Simulation summary

LiAg2 in P-3m1, (0001) surface, 13.6 Å film | PBE+D3 | work function Φ: 4.02 eV